Computed values

compound; space group; system; theory; result
rhombohedral Ga1 In1 O4 Zn1; R3m, No. 160; Feᵢ defect, ordered approximant, q = +3 defect with 5 unpaired e⁻; PBEsol; "distance from Fe to O (the 6th nearest O) 2.37 Å; stretching force constant between Fe and O (the 6th nearest O) -1.3 eV/Å²; distance from Fe to Zn (the 2 nearest Zn) 2.45 Å; stretching force constant between Fe and Zn (the 2 nearest Zn) 6.0 eV/Å²; distance from Fe to Zn (the 3rd nearest Zn) 2.47 Å; stretching force constant between Fe and Zn (the 3rd nearest Zn) 5.6 eV/Å²"
bixbyite In₂O₃; -; Feᵢ defect, +2 charge state with 4 unpaired e⁻; r2SCAN; "distance from Fe to O (the 3 nearest O) 1.92 Å; distance from Fe to In (the nearest In) 2.51 Å"
monoclinic HfO2; P21/c; interstitial Fe, charge +3, 3 unpaired electrons; PBEsol; "distance from Fe to O (the 2 nearest O) 1.81 Å; stretching force constant between Fe and O (the 2 nearest O) 13.6 eV/Å²; distance from Fe to O (the 3rd to 4th nearest O) 1.86 Å; stretching force constant between Fe and O (the 3rd to 4th nearest O) 11.2 eV/Å²; distance from Fe to Hf (the 2 nearest Hf) 2.55 Å; stretching force constant between Fe and Hf (the 2 nearest Hf) 8.4 eV/Å²"